Computed values

formula & case & method & remark & excess energy over a mechanical mixture of 0.75 perovskite CaTiO$_3$ and 0.25 perovskite KNbO$_3$ [meV per formula unit] \\
\hline
perovskite CaTiO3 with 2 K for Ca and 2 Nb for Ti in 8 formula units & one quasi-random cell, stress-free & HSE06 on r2SCAN+rVV10 geometries & not checked against measurements; the perovskite cell's tilts and polarity may come from its cation order & 104.7 \\